[r2SCAN] Rb2O2 (Immm): density = 3.80 g/cm3, decomposition energy ΔE_d (compound minus competing phases) = -94 meV per atom, cohesive energy E_c = 2.91 eV per atom [expt.: density 3.65 g/cm³ (orthorhombic)]
[r2SCAN] Mn2P (Pnma): density = 6.50 g/cm3, decomposition energy ΔE_d (compound minus competing phases) = -52 meV per atom, cohesive energy E_c = 3.83 eV per atom, density of states at the Fermi energy = 0.25 per eV per atom [expt.: Mn2P (P-62m): density 6.333 g/cm³ (X-ray)]
[r2SCAN] B12 Cu1 Li1 Si2 (Pc): density = 3.01 g/cm3, cohesive energy E_c = 5.67 eV per atom
[r2SCAN+rVV10] Cs3Pd3In4Ga (P-6m2): density = 4.57 g/cm3, decomposition energy ΔE_d (compound minus competing phases) = 113 meV per atom, cohesive energy E_c = 2.98 eV per atom, density of states at the Fermi energy = 0.49 per eV per atom
[r2SCAN+rVV10] PdRuSbTe3 (Pca21): density = 8.63 g/cm3, decomposition energy ΔE_d (compound minus competing phases) = 15 meV per atom, cohesive energy E_c = 3.96 eV per atom, density of states at the Fermi energy = 0.44 per eV per atom
[r2SCAN] MgBe3Se4 (P-4m2): density = 3.96 g/cm3, decomposition energy ΔE_d (compound minus competing phases) = 50 meV per atom, cohesive energy E_c = 3.93 eV per atom
[r2SCAN] Al2 Si4 Ti3 (Imm2): density = 3.89 g/cm3, decomposition energy ΔE_d (compound minus competing phases) = 24 meV per atom, cohesive energy E_c = 4.97 eV per atom, density of states at the Fermi energy = 0.48 per eV per atom
[r2SCAN] MgAlGeN3 (Cc): density = 4.07 g/cm3, decomposition energy ΔE_d (compound minus competing phases) = 3 meV per atom, cohesive energy E_c = 4.95 eV per atom
[r2SCAN] ordered ZrGa₀.₅Al₁.₅ (P6₃/mmc): density = 5.30 g/cm3, decomposition energy ΔE_d (compound minus competing phases) = 23 meV per atom, cohesive energy E_c = 4.77 eV per atom, density of states at the Fermi energy = 0.26 per eV per atom
[r2SCAN] KTi3Nb2N6 (P-3m1): density = 5.68 g/cm3, decomposition energy ΔE_d (compound minus competing phases) = 86 meV per atom, cohesive energy E_c = 6.14 eV per atom, density of states at the Fermi energy = 0.38 per eV per atom
[r2SCAN] Ni2 P2 U1 (I4/mmm), ISPIN = 1: density = 10.07 g/cm3, cohesive energy E_c = 5.08 eV per atom, density of states at the Fermi energy = 1.337 per eV per atom
[r2SCAN] Cu1 Hf1 K1 Se3 (P2₁/m): density = 5.75 g/cm3, decomposition energy ΔE_d (compound minus competing phases) = -29 meV per atom, cohesive energy E_c = 4.42 eV per atom
[r2SCAN] ordered Mg₀.₅Zn₀.₅F₂ (Cmmm): density = 4.09 g/cm3, decomposition energy ΔE_d (compound minus competing phases) = 2 meV per atom, cohesive energy E_c = 4.33 eV per atom
[OFR2] Ni1 Pd1 Ta1 (P4/nmm): density = 13.46 g/cm3, density of states at the Fermi energy = 0.41 per eV per atom
[r2SCAN] Ba5 H30 K6 Li4 Mg5 (R-3m): density = 2.58 g/cm3, decomposition energy ΔE_d (compound minus competing phases) = 26 meV per atom, cohesive energy E_c = 2.46 eV per atom
[r2SCAN+rVV10] Be1 O4 Sr3 (Pnma): density = 4.76 g/cm3, decomposition energy ΔE_d (compound minus competing phases) = 30 meV per atom, cohesive energy E_c = 5.65 eV per atom
[r2SCANh] Ba6 O24 Pt1 Sn8 Sr1 (Amm2): density = 7.25 g/cm3, decomposition energy ΔE_d (compound minus competing phases) = 52 meV per atom
[r2SCAN+rVV10] Ba2PaAs3 (C2/m): density = 6.37 g/cm3, decomposition energy ΔE_d (compound minus competing phases) = -84 meV per atom, cohesive energy E_c = 4.79 eV per atom
[r2SCAN] Cs1 Ga8 Pt5 (P-3m1): density = 9.86 g/cm3, decomposition energy ΔE_d (compound minus competing phases) = 78 meV per atom, cohesive energy E_c = 4.24 eV per atom, density of states at the Fermi energy = 0.41 per eV per atom
[r2SCAN] B6 Ta11 W1 (Cm): density = 15.36 g/cm3, decomposition energy ΔE_d (compound minus competing phases) = 57 meV per atom, cohesive energy E_c = 7.94 eV per atom, density of states at the Fermi energy = 0.48 per eV per atom
[r2SCAN] Nb1 Ru2 Zr1 (Fm-3m): density = 9.72 g/cm3, decomposition energy ΔE_d (compound minus competing phases) = 62 meV per atom, cohesive energy E_c = 6.63 eV per atom, density of states at the Fermi energy = 0.78 per eV per atom
[r2SCAN] O1 Si1 Zr1 (P4/nmm): density = 5.66 g/cm3, decomposition energy ΔE_d (compound minus competing phases) = 260 meV per atom, cohesive energy E_c = 6.34 eV per atom, density of states at the Fermi energy = 0.18 per eV per atom
[r2SCAN] Ag1 Cu1 Pd2 (R-3m): density = 10.87 g/cm3, decomposition energy ΔE_d (compound minus competing phases) = 27 meV per atom, cohesive energy E_c = 3.81 eV per atom, density of states at the Fermi energy = 0.47 per eV per atom
[r2SCAN+rVV10] Al1 Ga2 S4 (P-3m1): density = 3.43 g/cm3
[r2SCAN] B4 C4 Li1 Th1 (P4/mnc): density = 5.23 g/cm3, decomposition energy ΔE_d (compound minus competing phases) = 118 meV per atom, cohesive energy E_c = 6.57 eV per atom, density of states at the Fermi energy = 0.11 per eV per atom
[r2SCAN] Ir1 W1 (P4/mmm): density = 20.98 g/cm3, decomposition energy ΔE_d (compound minus competing phases) = 6 meV per atom, cohesive energy E_c = 7.84 eV per atom, density of states at the Fermi energy = 0.40 per eV per atom
[r2SCAN] IrPt3Cu2In2 (Fmmm): density = 15.40 g/cm3, cohesive energy E_c = 4.89 eV per atom, density of states at the Fermi energy = 0.364 per eV per atom
[r2SCAN] zinc-blende ZnO: density = 5.73 g/cm3, decomposition energy ΔE_d (compound minus competing phases) = 9 meV per atom, cohesive energy E_c = 3.78 eV per atom [expt.: ZnO (P63mc): cohesive energy 728.18 kJ/mol (enthalpy of atomisation at 298.15 K); ZnO (phase not stated): density 5.68 g/cm³ (single crystal, hexagonal, class 6mm)]
[r2SCAN] Bi3 Na7 Nb4 O21 (R3): density = 5.26 g/cm3, decomposition energy ΔE_d (compound minus competing phases) = 39 meV per atom, cohesive energy E_c = 4.92 eV per atom
[PBEsol] Ca2 Ge1 N4 Sn1 (I-4): density = 4.77 g/cm3, decomposition energy ΔE_d (compound minus competing phases) = 44 meV per atom
[PBEsol] A15 Mo₃Sn (Pm-3n): density = 10.41 g/cm3, decomposition energy ΔE_d (compound minus competing phases) = 33 meV per atom, density of states at the Fermi energy = 0.57 per eV per atom
[r2SCAN] La2 Mg1 O6 Ti1 (P2₁/c): density = 6.06 g/cm3, decomposition energy ΔE_d (compound minus competing phases) = -29 meV per atom, cohesive energy E_c = 6.70 eV per atom